DFT results

r²SCAN gives rhombohedral AlLa3O6 (No. 148) (9 GPa) a crystallographic density D_x of 6.748 g cm⁻³, a mean nearest-neighbour distance of 2.038 angstrom and a mean La-site bond distance (CN = 6) of 2.431 angstrom.
r²SCAN predicts that orthorhombic CdAl2Co4Mn (No. 47) has a D(E) averaged from about 0.2 eV below to about 0.2 eV above E_F of 0.472 states/eV per atom, a spin polarisation near the Fermi level of 20.48 % and a largest single-site spin moment (m_max) of 3.063 Bohr magnetons.
HSE predicts that orthorhombic C3Si (No. 51) (+4.5% equibiaxial strain in (001)) has a theoretical direct gap E_g,dir of 1.655 eV, a strain-induced change in total energy of 60.12 meV per atom and an average in-plane stress (σ_xx + σ_yy)/2 (tensile > 0) of 25.31 GPa.
HSE predicts that CsRbH2Cl4 (I422) (at 1 GPa) has a theoretical band gap of 6.82 eV.
GGA-PBEsol gives orthorhombic TiLiNO (No. 59) a V/N of 9.0 Å³/atom.
MACE-MPA-0 (machine-learned potential) gives trigonal AgScTe2 (No. 156) a C44 of 10.13 GPa, a Voigt-Reuss-Hill Poisson ratio ν_VRH of 0.364, an isotropic aggregate V_P of 3.234 km/s, a S-wave velocity of the polycrystalline material of 1.496 km/s and a Debye temperature from elastic constants of 161.9 K.
GGA-PBEsol gives tetragonal NiMn4Ta5 (No. 123) (+3% equibiaxial strain in (001)) a strain-induced change in total energy of 28.25 meV per atom and an average in-plane stress (σ_xx + σ_yy)/2 (tensile > 0) of 10.89 GPa.
HSE gives Ge2Ga2S5 (P-3m1) (-3.6% biaxial strain in the (0001) plane) a theoretical band gap of 0.00 eV.